DFT results

wurtzite-stannite Cu2MgSiS4, Re substitutional on Cu (ReCu), 1 in 8 by MACE-MPA-0 (machine-learned potential) -> substitutional energy 3.94 eV
delafossite AgScO2 (space group R-3m, #166), (11-20) slab, 8.0 Å film by HSE06 -> ionization potential 5.49 eV
delafossite CoPdO2, Hf substitutional on Co (HfCo), 1 in 7 by PBEsol+DMFT -> maximum long-time d-shell magnetic moment in the paramagnetic phase 0.153 μB, largest instantaneous d-electron local moment 1.034 μB
NiCo2TiSi2 (space group P21/m, #11), (010) slab, 7.3 Å film by PBEsol -> surface energy σ 2.63 J/m^2
Re2Mo2S5Te3 (space group Pm, #6) by r2SCAN -> DOS near E_F (about ±0.4 eV) 0.401 states/eV per atom
Hf2Pt3Ni3 (space group P63/mmc), neutral Pt vacancy, 48-atom cell, from the pure elements by r²SCAN-L (remark: doubtful: it includes the strain energy of another functional's geometry) -> defect formation enthalpy ΔH_f 2.17 eV
TiHf3S2Se6 (space group C2/m, #12), neutral Se-on-S antisite (SeS), 36-atom cell, from the pure elements by PET-OMat-S+D3(BJ) (machine-learned potential) -> defect formation enthalpy ΔH_f 0.53 eV
AlNi2Ge3 (space group C2221, #20) by MS1 -> DOS near E_F (about ±0.4 eV) 0.267 states/eV per atom
Zn4AuRh3 (space group Pmmm, #47), Li substitutional on Zn (LiZn) (next to 4 Au and 4 Rh), 1 in 16 by HSE06 -> substitutional energy 0.17 eV
Y2TeSe (space group P4mm), Br substituting for Te, 1 in 8 by PBEsol -> substitutional energy 0.29 eV
PdTiSi (space group P-62m, #189), (10-10) slab, 9.2 Å film by PET-MAD-S 1.6 (machine-learned potential) -> surface energy σ 2.21 J/m^2
AuV4C2S (space group P-6m2, #187), neutral S-on-Au antisite (S_Au), 32-atom cell by HISS -> DOS near E_F (about ±0.4 eV) 0.413 states/eV per atom